TaN (space group P-6m2), added Ge atom, having taken the site of one N, which it pushed off / r²SCAN / Bader charge of Ge: -0.48 e / magnetic moment of Ge: 0 μB / relaxation volume: 23.0 Å³ / shortest Ge-N distance: 1.88 Å / shortest Ge-Ta distance: 2.38 Å
hydrogen-passivated Ge(100)-2×1 surface with a single H on every dimer atom, surface Ge atom (bonded to H and 2 Ge, and to C of the adsorbate; 0.1 Å above the adsorbate-free surface's top heavy atom) beside reacted GaMe3 (split into C2H6Ga (on Ge) and CH3 (on Ge)), adsorbate coverage of 0.78 per nm² / r2SCAN on r2SCAN+rVV10 geometries (remark: other products may be lower) / Bader charge of Ge (ground state): 0.67 e / Bader charge of Ge (with the core hole, counting its charge): 0.44 e
WC (space group P-6m2), added Ge atom, having taken the site of one C, which it pushed off / r²SCAN / Bader charge of Ge: -0.17 e / magnetic moment of Ge: 0 μB / relaxation volume: 15.4 Å³ / shortest Ge-C distance: 1.99 Å / shortest Ge-W distance: 2.28 Å
germanium interstitial in amorphous Ta$_{39}$Al$_{14}$N$_{47}$, largest interstitial voids as initial sites, relaxed, arithmetic mean over sites / r²SCAN (remark: a learned potential made the glass) / Bader charge of Ge (at the easiest hop's saddle): -0.73 e / Bader volume of Ge (at the easiest hop's saddle): 20.4 Å³ / magnetic moment of Ge (at the easiest hop's saddle): 0 μB / distance from Ge to its nearest atom (at the easiest hop's saddle): 2.36 Å